{"formula": "Si(100)-(2×1), with one NH2 and one H on each dimer, and every NH2 on the same side of the row", "case": "reaction N-H* + Si2Cl6 → N-Si(SiCl3)Cl2* + HCl (first ligand exchange; SiCl3 = trichlorosilyl), 1.18 nm² cell", "xc": "HSE06-D3(BJ)//r2SCAN+rVV10 with a ωB97M-V cluster correction", "remark": "not checked against measurements", "reactant E_ad (negative for exothermic adsorption) [eV]": -0.84, "overall reaction energy ΔE (isolated reactants → isolated products) [eV]": -0.41, "reaction energy ΔE from non-interacting reactants to adsorbed products, desorption not included [eV]": -1.26, "desorption energy of the gas-phase product [eV]": 0.84}
{"formula": "amorphous SiO2 with 4.1 OH per nm²", "case": "etch step (*O)3SiF + PF5(g) → (*O)2SiF2 + *OPF4 (PF5 breaking the Si-O back bond), at the Si that starts bonded to F at 1.56, O at 1.61, O at 1.62 and O at 1.63 Å, whose 1.61 Å bond breaks, 1.45 nm² cell", "xc": "RPBE//r2SCAN+rVV10", "remark": "not checked against measurements; one patch of a glass that a learned potential made; one site of one small amorphous model; the surface is metastable, as it has a lower form", "initial-state adsorption energy E_ad (negative for binding) [eV]": 0.04, "energy change on forming the product from the separated reactants [eV]": 0.89, "reaction energy at the most favourable site found (product relative to separated reactants) [eV]": -0.83}